- monoclinic K2CaC2O6 [C2/m, #12], neutral V_O defect, relative to the pure elements, supercell of 33 atoms: r²SCAN formation enthalpy 4.97 eV
- orthorhombic WMoSi4 [Cmme, #67], neutral V_W defect, relative to the pure elements, supercell of 36 atoms: PET-OMat-S (machine-learned potential) formation enthalpy 3.46 eV
- trigonal Ge2Sc2Te5 [P-3m1, #164], neutral V_Ge defect, relative to the pure elements, supercell of 36 atoms: r²SCAN+rVV10 formation enthalpy 0.12 eV
- hexagonal AlCu [P-6m2, #187], neutral V_Cu defect, in the copper-rich limit, using a cell of 36 atoms: vdW-DF-C09 (remark: doubtful: it includes the strain energy of another functional's geometry) formation enthalpy 0.77 eV
- monoclinic CdHgTe2 [Cm, #8], neutral V_Cd defect (site 1 of 3), relative to the pure elements, supercell of 36 atoms: GGA-PBEsol formation enthalpy 2.09 eV
- orthorhombic InGa3Al2P6 [Pmm2, #25], neutral In_Ga defect (site 2 of 2), relative to the pure elements, supercell of 24 atoms: GGA-PBEsol formation enthalpy 0.42 eV
- monoclinic Ga5Al2As7 [Cm, #8], neutral V_Ga defect (site 4 of 5), relative to the pure elements, supercell of 42 atoms: GGA-PBE (remark: doubtful: it includes the strain energy of another functional's geometry) formation enthalpy 2.89 eV
- MgCdSn2O6 [R3], neutral Mg-on-Sn antisite (site 1 of 2), 40-atom cell, from the pure elements: MACE-MPA-0 (machine-learned potential) formation enthalpy 0.86 eV
- monoclinic PdNiSi2 [P21/m, #11], neutral V_Ni defect, relative to the pure elements, supercell of 32 atoms: r²SCAN (remark: doubtful: it includes the strain energy of another functional's geometry) formation enthalpy 1.93 eV
- α-Cs3Sb2Cl9 [P321, #150], neutral O_i defect, relative to the pure elements, supercell of 28 atoms: revTPSS (remark: doubtful: it includes the strain energy of another functional's geometry) formation enthalpy 0.58 eV
- rhombohedral NbVC2 [R-3m, #166], neutral N_i defect, relative to the pure elements, supercell of 28 atoms: r²SCAN (remark: doubtful: it includes the strain energy of another functional's geometry) formation enthalpy 2.98 eV
- orthorhombic In2Al2P3As [Amm2, #38], neutral As_Al defect (next to 4 P), relative to the pure elements, supercell of 32 atoms: GGA-PBEsol (remark: doubtful: it includes the strain energy of another functional's geometry) formation enthalpy 2.34 eV
- Sn2GeSiO8 [Cmm2], neutral O interstitial, 24-atom cell, from the pure elements: SevenNet-0+D3(BJ) (machine-learned potential) formation enthalpy 2.25 eV
- trigonal TaNbC2 [P3, #143], neutral V_Ta defect (site 1 of 3), relative to the pure elements, supercell of 36 atoms: r²SCAN formation enthalpy 6.27 eV
- orthorhombic RuMo3Si8 [Cmmm, #65], neutral V_Si defect (next to 3 Mo, 1 Ru and 4 Si), relative to the pure elements, supercell of 24 atoms: GGA-PBEsol formation enthalpy 1.79 eV
- In3Al3P2Sb4 [P3m1], neutral In vacancy (next to 3 P and 1 Sb), 36-atom cell, from the pure elements: DFT-LDA (remark: doubtful: it includes the strain energy of another functional's geometry) formation enthalpy 3.78 eV
- CdZnO2 [P3m1], neutral Zn vacancy (site 1 of 2), 32-atom cell, from the pure elements: GGA-PBEsol formation enthalpy 5.66 eV
- rhombohedral Ga2CS [R3m, #160], neutral V_Ga defect (4-fold site), relative to the pure elements, supercell of 28 atoms: GGA-PBEsol formation enthalpy 3.11 eV
- trigonal Ga3AlP4 [P3m1, #156], neutral V_P defect (site 3 of 4), relative to the pure elements, supercell of 32 atoms: GGA-PBEsol formation enthalpy 3.29 eV
- β-ZrNCl, neutral O_i defect, relative to the pure elements, supercell of 24 atoms: PBE+D3(BJ) formation enthalpy 0.88 eV
- triclinic CSi7 [P1, #1], neutral C_Si defect (site 7 of 7), (001) biaxial strain ε = -0.75% (indexed on the ordered structure), 32-atom cell, C-rich limit: DFT-LDA (remark: doubtful: it includes the strain energy of another functional's geometry) formation enthalpy 1.98 eV
- orthorhombic SnGe7 [Amm2, #38], neutral Sn_Ge defect (site 5 of 5), in the tin-rich limit, using a cell of 32 atoms: GGA-PBE formation enthalpy 0.02 eV
- BaSr2Ti3O9 [P-3m1], neutral O vacancy (site 2 of 2), 30-atom cell, from the pure elements: GGA-PBE (remark: doubtful: it includes the strain energy of another functional's geometry) formation enthalpy 5.20 eV
- rhombohedral KH3F4 [R-3c, #167], neutral V_F defect (next to 3 H), relative to the pure elements, supercell of 32 atoms: GGA-PBE formation enthalpy 6.20 eV